Simulation summary

Calculations on the (21-31) surface plane of HfZr2 (P6/mmm) with r2SCAN meta-GGA yield a specific surface energy of 2.09 J m-2.
With r2SCAN+rVV10, we obtain for Be2Si2AsP3 (C2) a formation energy per atom of -0.41 eV/atom.
With r2SCAN+rVV10, we obtain for CdGa4As4S (Cm) a bulk modulus B of 72 GPa.
With r2SCAN+rVV10, we obtain for Rb2AgTaS4 (Fddd) a bulk modulus B of 20 GPa.
Calculations on Ca3WO6 (P21/c) (temperature: 300) with HSE06 hybrid DFT yield a phonon thermal conductivity along c at 300 K from Boltzmann transport calculations with the HSE06 hybrid functional of 2.31 W/(m·K).
With HSE06 hybrid DFT, we obtain for Sr2PBr (R-3m) a calculated E_g of 2.23 eV.
Calculations on BiInTe (P21/m) with HSE06 hybrid DFT yield a calculated E_g of 0.89 eV.
Calculations on Cs2Ti5O11 (C2/m) with r2SCANh yield a volume per atom of 14.9 Å³/atom.
Calculations on BaFe2(P2O7)F2 (Pmmn) with r2SCAN+U yield a magnetic moment of 0.00 μ_B/atom.
With PBEsol, with HSE06's band energies, we obtain for chalcopyrite NaPN2 (I-42d) an acoustic-phonon resistivity share ρ_ac/ρ for electrons (nearest 5%) of 20 %, an electron transport lifetime τ_tr of 22 fs, an electron mobility along the highest-mobility axis (full matrix elements) of 46 cm² V⁻¹ s⁻¹, a thermopower magnitude at an electron density of 10¹⁸ cm⁻³ from the same model of 440 uV/K, an electron density-of-states effective mass (HSE06) of 0.88 m0 and an acoustic-phonon contribution to the hole resistivity, to the nearest 5% of 20 %.
With r2SCAN meta-GGA, we obtain for Sc2Hf3Ge4 (Pnma) a G of 63 GPa and a Young's modulus of 159 GPa.
Calculations on the (0 1 0) surface plane of Sc5Sb4Se (Immm) with r2SCAN+rVV10 yield an E_vac − E_F of 3.94 eV.
With HSE06 hybrid DFT, we obtain for BeAu2GeSe4 (I-4) a calculated minimum direct band gap of 0.59 eV.
With r2SCAN meta-GGA, we obtain for Sr-åkermanite (Sr2MgSi2O7) a theoretical density of 3.68 g/cm3, an energy relative to the most stable decomposition products of -18 meV atom⁻¹ and an E_coh of 6.12 eV/atom.
Calculations on YAlO3 (Pnma) with r2SCAN0 yield a static dielectric constant κ of 15.8. Experiment gives YAlO3 (Pnma) a static permittivity of 16 (orthorhombic, at 1 MHz).
With HSE06 hybrid DFT, we obtain for cubic BaSnO3 (Pm-3m) a calculated minimum direct band gap of 3.05 eV, a calculated E_g (with SOC) of 2.61 eV, a theoretical density of 7.21 g/cm3 and an energy relative to the most stable decomposition products of -27 meV atom⁻¹. Experimentally, it has a smallest direct gap of 3.5 eV (single crystal, onset of direct absorption, approximate, ellipsometry), a band gap of 3.1 eV (perovskite) and a density of 7.24 g/cm³ (cubic, 298 K).
Calculations on La4C5Cl2 (C2/m) with r2SCAN, from the Fermi surface yield a mean free-carrier plasma frequency ω_pl of 2.67 eV.
With r2SCANh, we obtain for LuMoO4 (P-1) a magnetic moment of 0.00 μ_B/atom.
With G0W0 from r2SCAN, we obtain for Sc3NiC4 (Immm) a τ_e at 2 eV (G₀W₀) of 5.4 fs, an inelastic mean free path of electrons at 2 eV from one-shot GW of 2.0 nm, an inelastic mean free path of electrons at 5 eV from one-shot GW of 0.5 nm, a hot-hole lifetime at 2 eV (G0W0) of 5.1 fs and a hot-hole inelastic mean free path λ_h at 2 eV from one-shot GW of 1.2 nm.
Calculations on AgSn4Se5 (I4/m) with the Boltzmann equation for a metal (on r2SCAN's electron-phonon coupling, with PBEsol's spin-orbit correction) yield a r2SCAN electron mean free path at 300 K, including any spin-orbit correction of 3.2 nm, a resistivity due to phonon scattering at 300 K, calculated with the r2SCAN functional and any correction for spin-orbit interaction of 99.48 uOhm cm, a ρ(300 K) for 8 nm × 8 nm wire (r2SCAN, SOC-corrected where applicable) of 75.8 uOhm cm, a τ_Drude(300 K) of 4.78 fs, a resistivity anisotropy ρ_max/ρ_min (r2SCAN, with any spin-orbit correction) of 2.65 and a lowest principal value of ρ_e-ph at 300 K from r2SCAN with any correction for spin-orbit interaction of 58.19 uOhm cm.
Calculations on LaCuOSe (P4/nmm) with r2SCAN meta-GGA yield a r2SCAN high-frequency relative permittivity of 7.14.
Calculations on the (201) surface of Ni5Os2 (C2/c) (no spin) with r2SCAN meta-GGA yield a specific surface energy of 2.50 J m-2.
Calculations on ZrNbO4F (Cc) with r2SCAN meta-GGA yield a G of 45 GPa and a Young's modulus of 115 GPa.
Calculations on YZr2Sn (Fm-3m) with r2SCAN+rVV10 (remark: the magnetic order is undecided) yield a magnetic moment of 0.22 μ_B/atom.